Simulation summary

[r2SCAN] ZrTi35N42 [P1]: formation energy from the elements = -1.79 eV/atom
[r2SCAN] Li2Pt3P [R-3m]: formation energy from the elements = -0.71 eV/atom
[r2SCAN] Ca2Ir5Ga2 [R-3m]: formation energy from the elements = -0.56 eV/atom
[r²SCAN+rVV10] KInGe4Se9S [C2]: formation energy from the elements = -0.47 eV/atom
[r2SCAN] K4TlVMo2O12 [P-3]: formation energy from the elements = -2.12 eV/atom
[r2SCAN] HfIr [Cmcm]: formation energy from the elements = -1.00 eV/atom [expt.: HfIr (phase not stated): formation enthalpy -196.1 kJ/mol (crystal structure not reported)]
[r2SCAN] ScGaTe3 [Pnma]: formation energy from the elements = -0.94 eV/atom
[r²SCANh] Li2CuSnBS5 [C222_1]: formation energy from the elements = -0.78 eV/atom
[r²SCAN+rVV10] Ta2NiTeSe4 [Cmcm]: formation energy from the elements = -0.74 eV/atom
[r²SCANh] Na2BaCuAlSi3 [Pmn2_1]: formation energy from the elements = -0.19 eV/atom
[r2SCAN] ScBO3 [Cmcm]: formation energy from the elements = -3.25 eV/atom
[r2SCAN] LiAl7O2N6 [P-3m1]: formation energy from the elements = -1.85 eV/atom
[r2SCAN] EuPt2Si2 [I4/mmm]: formation energy from the elements = -1.00 eV/atom
[r2SCAN] CuTiSe2 [R3m]: formation energy from the elements = -0.89 eV/atom
[r2SCAN] Mg15Ti16RuO48 [R3]: formation energy from the elements = -3.14 eV/atom
[r²SCAN+rVV10] Al2Se3 [Cc]: formation energy from the elements = -0.99 eV/atom [expt.: formation enthalpy -1.175 eV/atom (monoclinic, 298.15 K)]
[r2SCAN] Cs3VO3(O2) [P2_12_12_1]: formation energy from the elements = -2.03 eV/atom
[r²SCAN+rVV10] As6S5 [P1], spin polarization neglected: formation energy from the elements = -0.13 eV/atom
[r2SCAN] Cs2Ba5Nb6O21 [R-3m]: formation energy from the elements = -3.04 eV/atom
[HSE06+D3] silver metaborate [I-42d]: formation energy from the elements = -1.48 eV/atom
[HSE06] BaPb3Co5Mn3F24 [P1]: formation energy from the elements = -2.67 eV/atom
[r²SCAN+rVV10] LiRuZnSb [F-43m]: formation energy from the elements = -0.18 eV/atom
[r2SCAN] Cu17GaP9 [I-4m2]: formation energy from the elements = -0.12 eV/atom
[r2SCAN] Be2SiC2 [Pmm2]: formation energy from the elements = -0.26 eV/atom